- monoclinic RuPd2NiSi4 (space group Pm), under uniaxial strain of -0.5% in the [010] direction: HSE06 hybrid DFT calculated energy gap 0.00 eV
- VCr7 (space group I4/mmm): HISS calculated energy gap 0.00 eV
- trigonal elemental sulfur (space group P3221), under an applied pressure of 1.5 GPa: r²SCAN0 calculated energy gap 3.95 eV; vs measured: S (Fddd) at ambient pressure: band gap 2.5 eV
- tetragonal La4Cu4O4SSe3 (space group P4mm), +1.6% [110] uniaxial strain, lateral dimensions fixed: GW (G0W0 from HSE06) calculated energy gap 2.74 eV
- rhombohedral CAl4Cl6O (space group R3m), under an applied pressure of 1 GPa: rMS-RPBEl calculated energy gap 2.74 eV
- cubic strontium nitride hydride (space group Fd-3m): OFR2 calculated energy gap 1.72 eV
- triclinic C14H18Br2At2N2 (space group P-1), under uniaxial strain of +0.75% in the [100] direction: B1WC calculated energy gap 3.45 eV
- monoclinic SnPt2SSe5 (space group Cm), with the lattice vectors of TiPt2SSe5: DFT-LDA calculated energy gap 0.50 eV
- monoclinic C10H6Ga2F4N4 (space group C2/m), under uniaxial strain of +1.5% in the [001] direction: r²SCAN+D3(BJ) calculated energy gap 4.13 eV
- monoclinic K4CdZnSn2 (space group C2/m), ordering with C2/m symmetry, 100% of pairs unlike: PBE0 calculated energy gap 1.02 eV
- COSe (space group R3m): HSE06+D3 calculated energy gap 5.30 eV
- monoclinic Mo4WAl (space group C2/m), +1% (001) biaxial strain: HSE06 hybrid DFT calculated energy gap 0.00 eV
- tetragonal bismuth(III) oxybromide, -3% (001) biaxial strain: GW (G0W0 from PBE) calculated energy gap 3.52 eV; vs measured: unstrained BiOBr (tetragonal matlockite, P4/nmm): optical gap 2.64 eV
- Ti3HfCN3 (space group P4/mmm), +4.5% uniaxial strain along [110]: r²SCAN+SOC calculated energy gap 0.00 eV
- orthorhombic tritin tetraoxide (space group Pbam): DFT (PBEsol) calculated energy gap 0.76 eV; vs measured: Sn3O4 (phase not stated): optical gap 2.62 eV (hydrothermally grown microspheres)
- rock-salt InN (space group Fm-3m): HSEsol calculated energy gap 1.20 eV; vs measured: InN (phase not stated): band gap 0.7 eV (298 K, low doping, approximate)
- rhombohedral CrTi2HfN4 (space group R3m), under an applied pressure of 8 GPa: vdW-DF calculated energy gap 0.00 eV
- CoAgCu2Al6 (space group P3m1): HSE06 hybrid DFT calculated energy gap 0.00 eV
- cubic BeZn3Se4 (space group P-43m), under uniaxial strain of -1.5% in the [001] direction: DFT (PBEsol) calculated energy gap 1.82 eV
- cubic RhIn2 (space group Fm-3m): rMS-RPBEl calculated energy gap 0.00 eV
- monoclinic AsSeI (space group C2/m): DD-r²SCANH calculated energy gap 1.48 eV
- trigonal ZnHg2SSe2 (space group P3m1): r2SCAN meta-GGA calculated energy gap 0.00 eV
- Au2Sb3 (space group P63/mmc), on the lattice of Au2Bi3: DFT-LDA calculated energy gap 0.00 eV
- trigonal Y9Al3SO2 (space group P-3m1), +1.5% [0001] uniaxial strain, lateral dimensions fixed: HSE06 hybrid DFT calculated energy gap 0.00 eV